{"formula": "GaAlAs2 (P-4m2) with O on 1.56% of the As sites (3.4×10²⁰ cm⁻³)", "case": "ordered alloy, periodic array of neutral dopants, at the undoped r2SCAN lattice, site symmetry mm2, no spin-orbit coupling", "xc": "r2SCAN", "remark": "not checked against measurements; another form is close in energy, and other methods may prefer it", "magnetic moment per dopant [μB]": 0.97, "magnetic moment on O [μB]": 0.05, "magnetic moment on O's neighbors [μB]": 0.25}
{"formula": "MgZnO2 (Pmc21) with 12.5% of the Mg sites occupied by Nb (2.6×10²¹ cm⁻³)", "case": "ordered alloy supercell, periodic charge-neutral doping, pristine r2SCAN lattice constants, SOC not included", "xc": "HSE06 on r2SCAN geometries", "remark": "not checked against measurements; unreliable, as the coarse k-mesh may polarize the carriers falsely", "magnetic moment per dopant [μB]": 2.03, "magnetic moment on Nb [μB]": 1.50, "magnetic moment on Nb's neighbors [μB]": 0.10}
{"formula": "hexagonal 2H-MoS2 (P63/mmc) with S sites 1.56% occupied by Cl (5.8×10²⁰ dopants/cm³)", "case": "3D bulk layered phase, charge-neutral ordered dopants, undoped r2SCAN+rVV10 cell, dopant site with only a mirror plane (m), no spin-orbit", "xc": "r2SCAN on r2SCAN+rVV10 geometries", "remark": "not checked against measurements; another form is close in energy, and other methods may prefer it", "magnetic moment per dopant [μB]": 1, "magnetic moment on Cl [μB]": 0.07, "magnetic moment on Cl's neighbors [μB]": 0.83}
{"formula": "ZnSe (F-43m) with Ga on 1.56% of the Zn sites (3.4×10²⁰ cm⁻³)", "case": "periodic array of neutral dopants, at the undoped r2SCAN lattice, no spin-orbit coupling", "xc": "LAK on r2SCAN geometries", "remark": "not checked against measurements; its carriers are neither clearly free nor bound", "magnetic moment per dopant [μB]": 0.78, "magnetic moment on Ga [μB]": 0.22, "magnetic moment on Ga's neighbors [μB]": 0.22}